1. wolframite-type ScTaO4 (P2/c), Hf substituting for Sc, 1 in 4: DFT-PBEsol (remark: doubtful: the moment doesn't fit the electron count, so bands are partly filled on this k-mesh) cell spin magnetic moment 0.608 μB, maximum spin magnetic moment on a single atom 0.062 μB